Computed values

r²SCAN run on La3SbN2 (Pmmn), (001) surface, ending in Sb over 2 La finished: isotropic part of the surface stress tensor (positive for tension) = 0.9 N/m
r²SCAN run on Fe5B3(101) (No. 140), half a plane of B termination above Fe, B and Fe finished: isotropic part of the surface stress tensor (positive for tension) = 2.7 N/m
r²SCAN run on AgCuAl2O4 (P-6m2), (0001) surface, ending in half a plane of Ag over O finished: isotropic part of the surface stress tensor (positive for tension) = 1.7 N/m
r²SCAN run on Gd2Au5Al10Si2(101) (No. 139), Al termination above Au and Si finished: isotropic part of the surface stress tensor (positive for tension) = 0.9 N/m